Computed values

tetragonal La16TiCu15Sb32 (I-42m) / r2SCAN+rVV10 / incompressibility: 72 GPa
MnNi5 (Cmmm), (151) surface / r2SCAN meta-GGA / work function: 4.5 eV
tetragonal Zr3TiO8 (I-42m), magnesium atom occupying a zirconium lattice site / the study of a defect (r2SCAN, against HSE06's band edges, with one trapped carrier's self-interaction removed) / ΔEf of the defect at midgap under optimal growth conditions for its formation: 0.46 eV
trigonal CaSb4Te7 (P-3m1) / r2SCAN meta-GGA / shear modulus: 15 GPa / elastic modulus: 37 GPa
tetragonal Cd5TeSe4 (I-4), neutral vacant selenium site / r2SCAN+rVV10 / net moment change per monovacancy (ΔM_vac): 0.00 Bohr magnetons
YCu4P2 (P42/mnm) / r2SCAN meta-GGA / calculated Eg: 0.0 eV
tetragonal Ga2SiSe (I-42d) / r2SCAN+rVV10 / density ρ: 4.47 g/cm³ / decomposition energy (negative if stable): 42 meV atom⁻¹ / cohesive energy (E_coh): 3.69 eV per atom
orthorhombic Ba8Sr8ThTi15O48 (Imm2) / r2SCANh / calculated Eg: 3.1 eV